Crystal & Space group & Functional & Enthalpy of formation [eV atom⁻¹] \\
\hline
Y2ZnPt3 & R-3m & PBEsol & -1.0 \\